[r2SCAN+rVV10] α-cristobalite SiO2(101) with 4.9 Q³ silanols/nm², Hf atom (in C9H17HfN2O3; bonded to 2 N and C, and to 2 O of the surface) of the adsorbed product of the step O-Hf(C5H5)(NMe2)2* + O3 → O-Hf(NMe2)2(C5H5O3)* (earlier: HfCp(NMe2)3 binds at O-H and loses NMe2 as HNMe2), coverage 0.61 per nm² (remark: the product may have lower forms): Hf-N bond length (min) = 2.03 Å, max. Hf-N bond distance = 2.05 Å, bonded Hf–C distance = 2.27 Å, distance from Hf to the nearest surface O atom = 1.97 Å, d_max(Hf–O) to the surface = 2.52 Å, height relative to the topmost heavy atom of the surface before adsorption = 1.3 Å
[r2SCAN+rVV10] (0001) surface of β-Si3N4 with NH2 and NH coverages of 6.0 and 6.0 nm⁻², Hf atom (in F5H5HfN3W; bonded to 3 N and F, and to 3 N of the surface) of the adsorbed product of the step Hf-N-H* + WF6 → Hf-N-WF5* + HF (earlier: HfCl4 binds at N-H and loses Cl as HCl, then NH3 replaces the grafted group's Cl with NH2, releasing HCl (three times)), coverage 0.67 per nm² (remark: the product may have lower forms): Hf-N bond length (min) = 2.07 Å, max. Hf-N bond distance = 2.33 Å, bonded Hf–F distance = 2.26 Å, distance from Hf to the nearest surface N atom = 2.17 Å, d_max(Hf–N) to the surface = 2.36 Å, height relative to the topmost heavy atom of the surface before adsorption = 0.8 Å
[r2SCAN+rVV10] pristine wurtzite ZnO(10-10), Hf atom (in C9H24HfN3; bonded to 3 N, and to 2 O of the surface) of the adsorbed product of the step Hf(NEtMe)4 → Hf(NEtMe)3* + NEtMe*, coverage 0.75 per nm² (remark: the product may have lower forms): Hf-N bond length (min) = 2.08 Å, max. Hf-N bond distance = 2.28 Å, distance from Hf to the nearest surface O atom = 1.96 Å, d_max(Hf–O) to the surface = 2.12 Å, height relative to the topmost heavy atom of the surface before adsorption = 1.8 Å
[r2SCAN+rVV10] bare Mo(110), Hf atom (bonded to 3 N and 5 C) of intact adsorbed HfCp(NMe2)3, coverage 0.89 per nm²: Hf-N bond length (min) = 2.20 Å, max. Hf-N bond distance = 2.21 Å, Hf-C bond length (min) = 2.60 Å, max. Hf-C bond distance = 2.65 Å, height relative to the topmost heavy atom of the surface before adsorption = 2.9 Å